{"compound": "AlInBaTe4(100) slab", "space_group": "P4/nbm, no. 125", "system": "12.8 Å thick film", "method": "HISS+SOC", "EA [eV]": 3.94}
{"compound": "Ga2Se3", "space_group": "C2/m, no. 12", "system": "atomically thin sheet, layer number N = 1", "method": "r2SCAN+D3(BJ)", "EA [eV]": 3.83}
{"compound": "Cd2CaCs2S4(010) slab", "space_group": "C2/m, no. 12", "system": "4.2 Å thick film", "method": "r2SCAN meta-GGA", "EA [eV]": 2.26}
{"compound": "Ge3Si", "space_group": "P21/m", "system": "(010) surface, 11.8 Å film, hydrogen-capped", "method": "sX-LDA", "EA [eV]": 3.54}